Calculated properties

Formula, Symmetry, Functional, Remark, Calculated fundamental gap including spin–orbit effects [eV], experimental value
HfCo6P4, "P-6m2, hexagonal", r2SCAN, -, 0.00, -
La2PtP, "R-3m, rhombohedral", r2SCAN+rVV10, -, 0.00, -
AgCuSn2Te4, "Fmm2, orthorhombic", HSE06, -, 0.00, -
La6BiAs5, "C2/m, monoclinic", HSE06, -, 0.00, -
In4GeS3, "Pmmn, orthorhombic", HSE06, -, 0.00, -
Th7Pb, "Fm-3m, cubic", r2SCAN, -, 0.00, -
AuAs, "P4_2/mmc, tetragonal", HSE06, -, 0.00, -
NiHg, "Pm-3m, cubic", r2SCAN, -, 0.00, -
Cs4Pm3BiS8, "R-3m, rhombohedral", HSE06, 4f levels left out, 2.86, -
HfRh2, "Cmmm, orthorhombic", r2SCAN, -, 0.00, -
Ag2MnAlTe4, I-4, r2SCAN+rVV10, -, 0.00, -
Ba3SrMg4F16, Cm, HSE06, -, 9.12, -
AgTeF6, "P-31c, trigonal", HSE06, -, 0.00, -
Sr2Au7Sn, "P-4m2, tetragonal", r2SCAN, -, 0.00, -
SrPd2Sb2, "P2_1/m, monoclinic", r2SCAN, -, 0.00, "SrPd2Sb2 (ThCr2Si2 type, I4/mmm): band gap 0 eV (a metal, no gap)"
Co3Ir, "P-6m2, hexagonal", r2SCAN, -, 0.00, -